Calculated properties

We ran rev-vdW-DF2 on SiFI3 on Si-terminated hexagonal MoSi2(10-11) and found that its F-Si bond length within the adsorbate is 1.60 Å and its longest Si-I bond length within the adsorbate is 2.46 Å.